{"formula": "monoclinic HfO2", "sg": "P21/c", "case": "interstitial Ru, charge 0", "xc": "r2SCAN meta-GGA", "remark": "such values missed their lab check, which had only other elements; the frozen core may make Hf's shifts 10 to 20% too large", "initial-state Hf 4f binding-energy shift from the perfect crystal (one atom 2.5 Å from the defect's centre, the lower in value of 2 sorts there) [eV]": -0.28, "initial-state Hf 4f binding-energy shift from the perfect crystal (one atom 2.5 Å from the defect's centre, the higher in value of 2 sorts there) [eV]": -0.17, "initial-state Hf 4f binding-energy shift from the perfect crystal (one atom 2.8 Å from the defect's centre) [eV]": 0.06, "initial-state Hf 4f binding-energy shift from the perfect crystal (one atom 2.9 Å from the defect's centre) [eV]": 0.15, "initial-state Hf 4f binding-energy shift from the perfect crystal (one atom 3.1 Å from the defect's centre) [eV]": 0.03, "initial-state Hf 4f binding-energy shift from the perfect crystal (one atom 3.4 Å from the defect's centre) [eV]": 0.09}